{"formula": "PdCu5", "sg": "Cmmm", "xc": "r2SCAN", "lowest optical phonon at the zone centre (negative if imaginary) [cm⁻¹]": 132.1}
{"formula": "LiAgTe", "sg": "Cmme, no. 67", "xc": "PBEsol", "lowest optical phonon at the zone centre (negative if imaginary) [cm⁻¹]": -28.58, "mean electronic relative permittivity": 6.568, "long-wavelength refractive index (mean over directions)": 2.563}
{"formula": "InAl2NP2", "sg": "Imm2", "case": "at 4 GPa", "xc": "PBEsol", "lowest optical phonon at the zone centre (negative if imaginary) [cm⁻¹]": 123.3, "mean lattice thermal conductivity at 300 K [W/(m K)]": 28.17, "mean lattice thermal conductivity at 300 K with a single isotope of each element [W/(m K)]": 28.24}
{"formula": "Tl3VO4", "sg": "Imm2, no. 44", "case": "-1.5% uniaxial strain along [100]", "xc": "PBEsol", "lowest optical phonon at the zone centre (negative if imaginary) [cm⁻¹]": 22.87, "mean electronic relative permittivity": 5.838, "long-wavelength refractive index (mean over directions)": 2.416}
{"formula": "Pb3MoO6", "sg": "R-3, no. 148", "case": "on the lattice of Ca3MoO6", "xc": "PET-OMat-S (machine-learned potential)", "lowest optical phonon at the zone centre (negative if imaginary) [cm⁻¹]": 57.05}
{"formula": "Mg6Au2Pd", "sg": "P-3m1, no. 164", "xc": "MACE-MPA-0 (machine-learned potential)", "lowest optical phonon at the zone centre (negative if imaginary) [cm⁻¹]": 34.68}
{"formula": "MgCd4SeTe4", "sg": "R3m, no. 160", "xc": "PET-OMAD-S+D3(BJ) (machine-learned potential)", "lowest optical phonon at the zone centre (negative if imaginary) [cm⁻¹]": 17.73}
{"formula": "MnCoNiTl", "sg": "F-43m, no. 216", "case": "on the lattice of MnCoNiSn", "xc": "HSE06", "lowest optical phonon at the zone centre (negative if imaginary) [cm⁻¹]": 172.3}
{"formula": "Zr2TaSiC4", "sg": "P3m1", "case": "+3% biaxial strain in the (11-20) plane, other dimensions held", "xc": "PBEsol", "lowest optical phonon at the zone centre (negative if imaginary) [cm⁻¹]": 56.33}
{"formula": "PtSi2", "sg": "Pnnm, no. 58", "xc": "MACE-MPA-0 (machine-learned potential)", "lowest optical phonon at the zone centre (negative if imaginary) [cm⁻¹]": 94.93}
{"formula": "SrCuRuGe2", "sg": "I-4m2", "xc": "HISS", "lowest optical phonon at the zone centre (negative if imaginary) [cm⁻¹]": 129.6}
{"formula": "Sr4NiPtCu2P4", "sg": "Imm2, no. 44", "case": "+2% biaxial strain in the (001) plane, other dimensions held", "xc": "MACE-MPA-0 (machine-learned potential)", "lowest optical phonon at the zone centre (negative if imaginary) [cm⁻¹]": 62.24}
{"formula": "GaAl2BP4", "sg": "R3m, no. 160", "case": "on the lattice of GaAl2BAs4", "xc": "r2SCAN", "lowest optical phonon at the zone centre (negative if imaginary) [cm⁻¹]": 83.24}
{"formula": "antiperovskite Mn3PtN", "sg": "Pm-3m, no. 221", "case": "on the lattice of Mn3CuN", "xc": "HSE06", "lowest optical phonon at the zone centre (negative if imaginary) [cm⁻¹]": 129.2}
{"formula": "CdAs2", "sg": "I4_122, no. 98", "case": "-4.5% biaxial strain in the (110) plane", "xc": "BLYP+D3(BJ)-ATM", "lowest optical phonon at the zone centre (negative if imaginary) [cm⁻¹]": 32.28}
{"formula": "TiOs2Sn", "sg": "Fm-3m, no. 225", "case": "on the lattice of TiOs2Ge", "xc": "HISS", "lowest optical phonon at the zone centre (negative if imaginary) [cm⁻¹]": 230.6}